DFT results

compound & symmetry & system & method & result \\
\hline
Sn2SeTe & Pmn21 & +2.4% uniaxial strain along [100], other dimensions held & TASK & calculated lowest direct bandgap 1.415 eV \\
monoclinic PbHfSiO$_5$ & C2/c, No. 15 & fixed CaHfSiO$_5$ cell & hybrid DFT (HSE06) & avg. NN distance r$_{NN}$ 1.791 Å; Pb-site bond length averaged over the 5 nearest neighbours 2.489 Å \\
orthorhombic HfRuNiSi$_2$ & Cccm, No. 66 & - & SevenNet-l3i5 (machine-learned potential) & K$_0$ 178 GPa \\
Sr3CaO4 & Pm-3m & - & hybrid DFT (HSE06) & calculated electronic band gap 4.8 eV \\
monoclinic Hg$_3$Bi$_2$S$_2$Cl$_8$ & C2/m, No. 12 & -0.8% equibiaxial strain in (100) & r2SCAN+D3(BJ) & longest Hg–X distance (X = first-shell neighbor) 2.412 Å; (100) out-of-plane strain 0.692 % \\
PbLaAgSe3 & P21/m & - & DFT (r2SCAN) & m$_h$* (harmonic average over directions) 0.955 m_0; 50th-percentile optical transition energy 4.038 eV \\
trigonal Ni$_3$Zn$_2$Sn & P$\bar{3}$m1, No. 164 & +2.4% [11$\bar{2}$0]/[0001] shear strain & DFT (r2SCAN) & avg. NN distance r$_{NN}$ 2.479 Å; distance from tin to the closest atom in its first coordination shell 2.555 Å; longest Sn–X distance (X = first-shell neighbor) 2.581 Å \\
hexagonal LaF$_3$ & P6$_3$/mmc, No. 194 & uniaxial strain ∥ [0001]: -2% & DFT (PBEsol) & 50th-percentile optical transition energy 11.39 eV; strain energy 4.473 meV per atom; axial stress under uniaxial loading (tensile positive) -4.991 GPa \\